Computed values

At the WC level, Mo8Ru(110) surface (space group I4/mmm) (19.8 Å thick) shows a DOS within ~0.2 eV of EF of 1.040 states/eV per atom. According to HSE06, FeNi5 (space group P4/mmm) has a DOS within ~0.2 eV of EF of 0.432 states/eV per atom, a spin polarisation in the vicinity of the Fermi level of -52.49 % and a maximum atom-resolved spin moment of 3.175 Bohr magnetons. According to r2SCAN, Fe5Ir(010) surface (space group Cmmm) (8.6 Å thick) has a DOS within ~0.2 eV of EF of 0.798 states/eV per atom and a maximum atom-resolved spin moment of 3.318 Bohr magnetons. According to r²SCAN+SOC, LaGa2Al4(100) surface (space group Cmmm) (8.5 Å thick) has a DOS within ~0.2 eV of EF of 0.439 states/eV per atom. According to r²SCAN+SOC, NbW4(110) surface (space group C2/m) (8.5 Å thick) has a DOS within ~0.2 eV of EF of 0.745 states/eV per atom. According to HSE06, ZrTiPdIn(110) surface (space group P4mm) (8.5 Å thick) has a DOS within ~0.2 eV of EF of 0.682 states/eV per atom. According to PBEsol, Zr2TiRuN4(010) surface (space group P2_1/m) (6.4 Å thick) has a DOS within ~0.2 eV of EF of 0.356 states/eV per atom. At the vdW-DF-cx level, Ti5AlSb2(101) surface (space group I4/mcm) (4.6 Å thick) shows a DOS within ~0.2 eV of EF of 1.479 states/eV per atom. According to PBEsol, SrNiSi2 (space group R3m) has a DOS within ~0.2 eV of EF of 0.387 states/eV per atom, an average electron speed at the Fermi level of 4.269 10⁵ m/s, a Hill shear modulus of 44.30 GPa, an isotropic Young's modulus in the Voigt–Reuss–Hill (VRH) scheme of 113.2 GPa, a C11 of 175.2 GPa and a C12 of 79.96 GPa. According to HSE06, ScRuNiZn(110) surface (space group F-43m) (8.6 Å thick) has a DOS within ~0.2 eV of EF of 0.385 states/eV per atom. At the PBEsol level, VPtB(100) surface (space group Cmcm) (9.3 Å thick) shows a DOS within ~0.2 eV of EF of 0.704 states/eV per atom. According to HSE06, orthorhombic WP2 has a DOS within ~0.2 eV of EF of 0.139 states/eV per atom.